- single Ir_ad on Si(111) with all top-layer Si atoms singly H-terminated: r2SCAN+rVV10 (remark: it lies within the top layers, so is no ordinary adatom; may depend on the cell and k-mesh) nearest Si neighbor distance at the minimum-energy binding site 2.30 Å, adsorption height at the most stable site, measured from the clean surface's topmost atom -1.51 Å, adatom local spin magnetic moment, magnitude, by Hirshfeld analysis at the energetically most favorable site 0.00 Bohr magnetons
- isolated Mo atom on pristine Pnma-NiSi(010) (b < a, c): r2SCAN+rVV10 (remark: the thin slab distorts; the surface is metastable, as it has a lower form) shortest interatomic distance to Si at the top of the lowest hopping barrier 2.38 Å, saddle-point height over the outermost atom of the clean surface, lowest-energy hopping path 1.52 Å, Bader charge at the saddle point for the most favorable hop 0.29 e, magnitude of the adatom's Hirshfeld spin moment at the transition state of the lowest-barrier hop 3.14 Bohr magnetons